formula  space group  system  method  remark  result
HfSiO4  I41/amd  K on Hf's site  hybrid DFT (HSE06)  -  zero phonon line (electron capture at charge -2) 5.67 eV; relaxation energy (electron capture at charge -2) 1.35 eV; mean phonon energy (electron capture at charge -2) 81 meV; lower bound on the Huang Rhys factor (electron capture at charge -2) 16.7; classical barrier to nonradiative capture (electron capture at charge -2) 3.45 eV; emission peak if radiative (electron capture at charge -2) 4.32 eV
MgZnSe2  P-4m2  interstitial Pt, an ordered alloy  DD-RSH-CAM  a lower state may be missing; a charge may not be stable; this method missed its lab check on levels  zero phonon line (electron capture at charge +1) 2.63 eV; relaxation energy (electron capture at charge +1) 0.73 eV; emission peak if radiative (electron capture at charge +1) 1.90 eV; emission width at 300 K (electron capture at charge +1) 0.47 eV
Ga3AlP4  P-43m  Sb on Ga's site, an ordered alloy  r2SCAN with HSE06 band edges  -  zero phonon line (electron capture at charge +2) 1.28 eV; relaxation energy (electron capture at charge +2) 0.24 eV; mean phonon energy (electron capture at charge +2) 39 meV; lower bound on the Huang Rhys factor (electron capture at charge +2) 6.1; classical barrier to nonradiative capture (electron capture at charge +2) 1.16 eV; emission width at 300 K (electron capture at charge +2) 0.28 eV
ordered Mg₀.₂₅Zn₀.₇₅Se  P4̄3m, cubic  lithium incorporated on the magnesium sublattice, alloy with an ordered atomic arrangement  r2SCAN with HSE06 band edges + a polaron self-interaction correction  this method missed its lab check on levels  zero phonon line (electron capture at charge 0) 2.20 eV; relaxation energy (electron capture at charge 0) 0.44 eV; mean phonon energy (electron capture at charge 0) 25 meV; lower bound on the Huang Rhys factor (electron capture at charge 0) 17.4; classical barrier to nonradiative capture (electron capture at charge 0) 1.77 eV; emission width at 300 K (electron capture at charge 0) 0.37 eV
YAl₃N₄ (yttrium aluminum nitride)  Cm, monoclinic  cerium incorporated on the yttrium sublattice, alloy with an ordered atomic arrangement  hybrid DFT (HSE06)  not checked against measurements  zero phonon line (hole capture at charge 0) 2.28 eV; relaxation energy (hole capture at charge 0) 0.59 eV; mean phonon energy (hole capture at charge 0) 86 meV; lower bound on the Huang Rhys factor (hole capture at charge 0) 6.8; classical barrier to nonradiative capture (hole capture at charge 0) 1.22 eV; emission peak if radiative (hole capture at charge 0) 1.69 eV
ordered ZnSe₀.₂₅S₀.₇₅  P4̄3m, cubic  hydrogen incorporated on the selenium sublattice, alloy with an ordered atomic arrangement  r2SCAN with HSE06 band edges  this method missed its lab check on levels  zero phonon line (hole capture at charge -1) 1.87 eV; relaxation energy (hole capture at charge -1) 0.67 eV; mean phonon energy (hole capture at charge -1) 35 meV; lower bound on the Huang Rhys factor (hole capture at charge -1) 19.0; classical barrier to nonradiative capture (hole capture at charge -1) 0.54 eV; emission width at 300 K (hole capture at charge -1) 0.47 eV
luzonite Ga3AlAs4  P-43m  Ba on Ga's site, an ordered alloy  hybrid DFT (HSE06)  not checked against measurements  zero phonon line (electron capture at charge 0) 1.01 eV; relaxation energy (electron capture at charge 0) 0.27 eV; mean phonon energy (electron capture at charge 0) 16 meV; classical barrier to nonradiative capture (electron capture at charge 0) 0.50 eV; emission peak if radiative (electron capture at charge 0) 0.74 eV; emission width at 300 K (electron capture at charge 0) 0.28 eV
ordered In₀.₅Al₀.₅P  P4̄m2, tetragonal  copper incorporated on the aluminum sublattice  r2SCAN with HSE06 band edges  this method missed its lab check on levels  zero phonon line (hole capture at charge -2) 1.14 eV; relaxation energy (hole capture at charge -2) 0.14 eV; mean phonon energy (hole capture at charge -2) 28 meV; lower bound on the Huang Rhys factor (hole capture at charge -2) 5.1; classical barrier to nonradiative capture (hole capture at charge -2) 1.75 eV; emission width at 300 K (hole capture at charge -2) 0.21 eV
ordered GeSe₀.₂₅S₀.₇₅  P1̄, triclinic  platinum incorporated on the germanium sublattice, ordered alloy, 2i site coordinated by 2 S and 1 Se, mean distance 2.48 Å  r2SCAN+rVV10 with HSE06 band edges  -  zero phonon line (electron capture at charge 0) 0.87 eV; relaxation energy (electron capture at charge 0) 0.47 eV; emission width at 300 K (electron capture at charge 0) 0.37 eV
3R-moly disulfide  -  platinum incorporated on the molybdenum sublattice  r2SCAN+rVV10 with HSE06 band edges  -  zero phonon line (electron capture at charge 0) 0.76 eV; relaxation energy (electron capture at charge 0) 0.06 eV; emission width at 300 K (electron capture at charge 0) 0.13 eV
argutite (germanium(IV) oxide)  -  palladium incorporated on the germanium sublattice  hybrid DFT (HSE06)  -  zero phonon line (hole capture at charge -1) 2.90 eV; relaxation energy (hole capture at charge -1) 1.00 eV; mean phonon energy (hole capture at charge -1) 85 meV; lower bound on the Huang Rhys factor (hole capture at charge -1) 11.8; classical barrier to nonradiative capture (hole capture at charge -1) 0.90 eV; emission peak if radiative (hole capture at charge -1) 1.90 eV
HfZrO4  P21  Bi on Hf's site, an ordered alloy  r2SCAN with HSE06 band edges  this method missed its lab check on levels  zero phonon line (electron capture at charge +1) 3.73 eV; relaxation energy (electron capture at charge +1) 0.97 eV; mean phonon energy (electron capture at charge +1) 75 meV; lower bound on the Huang Rhys factor (electron capture at charge +1) 12.9; classical barrier to nonradiative capture (electron capture at charge +1) 1.96 eV; emission width at 300 K (electron capture at charge +1) 0.67 eV